Computed values

| formula | symmetry | system | functional | remark | result |
|---|---|---|---|---|---|
| TaRh3B (tantalum rhodium boride) | Pm-3m | at the lattice parameters of HfRh3B | DFT-r2SCAN | - | average nearest-neighbour interatomic distance 2.217 Å; average distance from the Ta site to its 12 nearest neighbors 2.896 Å |
| SrHOI | C2/m | on the lattice of SrHOBr | DFT-r2SCAN | - | average nearest-neighbour interatomic distance 1.822 Å; average distance from the I site to its 2 nearest neighbors 2.925 Å |
| InSeI | P3m1 | on the lattice of InSeBr | HSE06+D3 | - | average nearest-neighbour interatomic distance 2.768 Å; average distance from the I site to its 3 nearest neighbors 3.042 Å |
| SrOsF6 (strontium osmium fluoride) | R-3 | at the lattice parameters of BaOsF6 | DFT-PBEsol | - | average nearest-neighbour interatomic distance 2.054 Å |
| CsF | Fm-3m | on the lattice of TlF | DFT-r2SCAN | - | average nearest-neighbour interatomic distance 2.780 Å; average distance from the Cs site to its 6 nearest neighbors 2.780 Å |
| LaAu2SbAs | P4/nmm | at the lattice parameters of LaPd2SbAs | DFT-r2SCAN | - | average nearest-neighbour interatomic distance 2.731 Å; mean radius of the first coordination shell around the gold site 2.612 Å |
| RaSb2O6 | P-31m | biaxially strained by +3% in the (0001) plane, cell otherwise fixed | DFT-HSE06 | - | average nearest-neighbour interatomic distance 2.117 Å; distance from antimony to the closest atom in its first coordination shell 2.023 Å; largest Sb–ligand distance in the first coordination shell 2.023 Å |
| La2CuIrAs2O2 | P-4m2 | biaxially strained by -4.5% in the (001) plane, cell otherwise fixed | DFT-r2SCAN | - | average nearest-neighbour interatomic distance 2.372 Å; distance from iridium to the closest atom in its first coordination shell 2.411 Å; largest Ir–ligand distance in the first coordination shell 2.411 Å |
| Fe2Pt2CoNi2 intermetallic | C2/m | at the lattice parameters of Fe2Pt2PdNi2 | DFT-PBEsol | - | average nearest-neighbour interatomic distance 2.559 Å; average distance from the Co site to its 12 nearest neighbors 2.603 Å |
| C22H12S2 | P2_1 | +4.5% [010]/[100] shear strain | rVV10 | - | average nearest-neighbour interatomic distance 1.213 Å; distance from hydrogen to the closest atom in its first coordination shell 1.089 Å; largest H–ligand distance in the first coordination shell 1.092 Å |
| CdPt5Pd2 intermetallic | I4/mmm | +5.4% [001]/[100] shear strain | DFT-r2SCAN | - | average nearest-neighbour interatomic distance 2.713 Å; distance from palladium to the closest atom in its first coordination shell 2.684 Å; largest Pd–ligand distance in the first coordination shell 2.889 Å |
| Pt8SeS7 | P1 | under uniaxial strain of +1.6% in the [010] direction, other dimensions fixed | DFT-HSE06 | - | average nearest-neighbour interatomic distance 2.331 Å; distance from sulfur to the closest atom in its first coordination shell 2.306 Å; largest S–ligand distance in the first coordination shell 2.388 Å |
| Li7TaO6 | R3 | +1.5% shear strain between [0001] and [11-20] | DFT-HSE06 | - | average nearest-neighbour interatomic distance 1.915 Å; distance from lithium to the closest atom in its first coordination shell 1.852 Å; largest Li–ligand distance in the first coordination shell 2.073 Å |
| GeSi5C6 | P-4m2 | at the lattice parameters of SnSi5C6 | DFT-r2SCAN | - | average nearest-neighbour interatomic distance 1.929 Å; average distance from the Ge site to its 4 nearest neighbors 1.990 Å |
| CuAg5Sn2 | Pm | -1.5% uniaxial strain along [001], other dimensions held | DFT-r2SCAN | - | average nearest-neighbour interatomic distance 2.869 Å; distance from silver to the closest atom in its first coordination shell 2.831 Å; largest Ag–ligand distance in the first coordination shell 3.035 Å |
| PbBi2S4 (lead bismuth sulfide) | R-3m | biaxially strained by -3% in the (0001) plane, cell otherwise fixed | r2SCAN+rVV10 | - | average nearest-neighbour interatomic distance 2.789 Å; distance from sulfur to the closest atom in its first coordination shell 2.700 Å; largest S–ligand distance in the first coordination shell 2.945 Å |
| InAlPSb | P-4m2 | at the lattice parameters of GaAlPSb | DFT-r2SCAN | - | average nearest-neighbour interatomic distance 2.456 Å; average distance from the In site to its 4 nearest neighbors 2.583 Å |
| LuFeGe2 (lutetium iron germanide) | Cmcm | at the lattice parameters of YFeGe2 | DFT-PBEsol | - | average nearest-neighbour interatomic distance 2.463 Å; average distance from the Lu site to its 15 nearest neighbors 3.148 Å |
| HfRhCoGa intermetallic | F-43m | +1.2% [110]/[001] shear strain | DFT-PBEsol | - | average nearest-neighbour interatomic distance 2.634 Å; distance from hafnium to the closest atom in its first coordination shell 2.641 Å; largest Hf–ligand distance in the first coordination shell 2.664 Å |
| Co4FePtNi12 intermetallic | P-1 | under uniaxial strain of +2% in the [100] direction, other dimensions fixed | DFT-PBEsol | - | average nearest-neighbour interatomic distance 2.436 Å; distance from nickel to the closest atom in its first coordination shell 2.418 Å; largest Ni–ligand distance in the first coordination shell 2.561 Å |
| In2TiBr2I4 | C2/m | at the lattice parameters of In2ZrBr2I4 | DFT-HSE06 | - | average nearest-neighbour interatomic distance 2.808 Å; average distance from the Ti site to its 6 nearest neighbors 2.669 Å |
| RuGeO4 | Cmmm | at the lattice parameters of RuWO4 | DFT-r2SCAN | - | average nearest-neighbour interatomic distance 1.943 Å; average distance from the Ge site to its 6 nearest neighbors 1.928 Å |
| MnCo7 intermetallic | Fm-3m | biaxially strained by +1% in the (110) plane, cell otherwise fixed | DFT-PBEsol | - | average nearest-neighbour interatomic distance 2.458 Å; distance from manganese to the closest atom in its first coordination shell 2.458 Å; largest Mn–ligand distance in the first coordination shell 2.483 Å |
| ScSiSe3 | Cmc21 | on the lattice of ScGeSe3 | r2SCAN+rVV10 | - | average nearest-neighbour interatomic distance 2.504 Å; average distance from the Si site to its 3 nearest neighbors 2.427 Å |
| Mo6MnFeAl4C4 | Cm | +2.4% uniaxial strain along [010], other dimensions held | DFT-PBEsol | - | average nearest-neighbour interatomic distance 2.208 Å; distance from manganese to the closest atom in its first coordination shell 1.938 Å; largest Mn–ligand distance in the first coordination shell 1.957 Å |
| RuRh2Al3 intermetallic | P4/mmm | at the lattice parameters of RuRh2Ga3 | DFT-r2SCAN | - | average nearest-neighbour interatomic distance 2.579 Å; mean radius of the first coordination shell around the aluminum site 2.730 Å |
| hexagonal boron nitride | - | biaxially strained by -4.5% in the (0001) plane, cell otherwise fixed | r2SCAN+rVV10 | - | average nearest-neighbour interatomic distance 1.379 Å; distance from boron to the closest atom in its first coordination shell 1.379 Å; largest B–ligand distance in the first coordination shell 1.379 Å |
| NiRu7 intermetallic | P-6m2 | biaxially strained by -1.5% in the (10-10) plane, cell otherwise fixed | DFT-r2SCAN | - | average nearest-neighbour interatomic distance 2.577 Å; distance from ruthenium to the closest atom in its first coordination shell 2.561 Å; largest Ru–ligand distance in the first coordination shell 2.768 Å |
| HgMnSeTe | P3m1 | at the lattice parameters of HgZnSeTe | DFT-r2SCAN | - | average nearest-neighbour interatomic distance 2.637 Å; average distance from the Mn site to its 4 nearest neighbors 2.650 Å |
| ZrTiPd2Cu2Al2 | P-4m2 | under uniaxial strain of +2.25% in the [001] direction, other dimensions fixed | DFT-r2SCAN | - | average nearest-neighbour interatomic distance 2.680 Å; distance from aluminum to the closest atom in its first coordination shell 2.644 Å; largest Al–ligand distance in the first coordination shell 3.221 Å |
| Sr5BiPO2 | Cm | - | DFT-r2SCAN | doubtful: two programs disagree under PBEsol | average nearest-neighbour interatomic distance 2.615 Å; mean radius of the first coordination shell around the strontium site 2.593 Å |
| Ti5Te4 (titanium telluride) | I4/m | biaxially strained by +1.6% in the (100) plane, cell otherwise fixed | DFT-r2SCAN | - | average nearest-neighbour interatomic distance 2.815 Å; distance from titanium to the closest atom in its first coordination shell 2.800 Å; largest Ti–ligand distance in the first coordination shell 2.976 Å |